Calculated properties

At the EAM (force field) level, AuCu2(001) surface (I4_1/amd, no. 141) (5.7 Å thick film) shows a surface formation energy of 1.29 J/m^2.

According to BEEF-vdW, Ag2InZr(110) surface (Fm-3m, no. 225) (9.5 Å thick film) (remark: doubtful: it includes the strain energy of another functional's geometry) has a surface formation energy of 1.05 J/m^2.

At the SOGGA level, Si replacing C in CIn2NV4 (P-3m1, no. 164) (1 of 4 replaced) shows a D(E) averaged from about 0.4 eV below to about 0.4 eV above EF of 0.790 states/eV per atom.

According to HSE06 hybrid DFT, AgCu4Zn5(110) surface (P4/mmm, no. 123) (6.0 Å thick film) (remark: doubtful) has a WF of 4.45 eV.